Simulation summary

At the PBEsol + defect scattering theory level, the nitrogen-vacancy pair (N_i–Va_Si) in HfSi2 (Cmcm) (4c-site Si vacancy, first neighbor Si at 2.39 Å) (remark: not checked against measurements) shows an orientationally averaged specific residual resistivity (dilute limit) of 57.7 μΩ cm per at.%.
According to DFT-r2SCAN, an ordered substitutional alloy with Si occupying 1/8 of the Ga sites in GaN (P63mc) (wurtzite phase, neutral Ga7SiN8 cell with P3m1 symmetry, under uniaxial tensile stress in the [0001] direction) has a minimum Ga–N distance at maximum stress among atoms that are neighbors in the unstrained crystal of 1.93 Å, a max. Ga-N interatomic distance at max. stress (zero-strain neighbor list) of 2.44 Å, a minimum Si–N distance at maximum stress among atoms that are neighbors in the unstrained crystal of 1.78 Å and a max. Si-N interatomic distance at max. stress (zero-strain neighbor list) of 1.86 Å.
At the PBE0-D3(BJ)/SMD//B3LYP-D4 level, the aqueous cleavage of the Si-O bond of Si(CH2NH2)(OH)2-OSiH3 (a cluster model of a low-k film or a silane's monolayer) by F⁻ (3 further explicit waters, etchant at 1 mol/L, an alternative to the lowest path found, associative path) (remark: this method missed its lab check) shows a Gibbs free energy barrier at 25 °C (largest rise from the reactants or any preceding minimum) of 58.7 kJ/mol.
According to DFT-r2SCAN, Ni migration by the vacancy mechanism in rock-salt TiN (Fm-3m) (path: the lowest for long-range travel, on Ti's site, paired with a vacancy of Ti) (remark: not checked against measurements) has a migration energy of 2.58 eV, an activation volume for migration (positive when the barrier increases with pressure) of 4.8 Å3, a rate of change of the diffusion barrier with equibiaxial tensile strain in the (001) plane, lowest value over orientations of -205 meV/%, a highest slope of migration energy vs. tensile biaxial strain in the (001) plane among hop orientations of -94 meV/%, a min. dE_m/dε over orientations (uniaxial stress ∥ [100], tensile ε > 0) of -94 meV/% and a maximum strain derivative of the migration barrier over orientations, uniaxial stress along [100] (tensile strain positive) of -2 meV/%.
According to harmonic transition-state theory on RPBE//rev-vdW-DF2, the reaction SiCl4* → SiCl3* + Cl* on Si-terminated tetragonal WSi2(112) precovered with 14.5 Si per nm² (1.24 nm² cell) (remark: an adsorbed state may be short-lived; the search may have missed a lower arrangement of the layer; the saddle is mainly another motion than the bond's breaking; the reactant is unbound in this method, so this means little) has a log10 k_fwd (s⁻¹) at 200 °C of 5.3, a log10 k_fwd (s⁻¹) at 300 °C of 6.5 and a log10 k_fwd (s⁻¹) at 400 °C of 7.4.
According to r2SCAN+rVV10, planar-constrained hexagonal h-GaN with 16.7% of the cations replaced by Mg and 16.7% by Zr (in-plane lattice fixed to that of wurtzite (0001) at +2% biaxial strain, one Ga32Mg8Zr8N48 special quasirandom structure) has a cell volume per cation of 23.11 Å3, a c/a lattice parameter ratio of 1.416 and an average in-plane normal stress, (σ_1 + σ_2)/2, tension positive of -8.9 GPa.
According to r2SCAN+rVV10, the reaction O-H* + Sb(OEt)3 → O-Sb(OEt)2* + EtOH (first ligand exchange) on hydroxylated α-Al2O3(0001), with 15.3 bridging OH per nm² (1.37 nm² cell) has a d_Sb-O (new bond, final state) of 1.94 Å.
According to B3LYP-D4/C-PCM, the hydrolytic cleavage in water of the silicon–fluorine bond on a halogen-etched silicon surface modeled as a Si(SiH3)3–F cluster (model with 2 extra explicit waters, reacting associatively in pure water) (remark: this method missed its lab check) has a G(top) − G(bottom) at 25 °C for the two points that set the ωB97M-V barrier of 88.5 kJ/mol.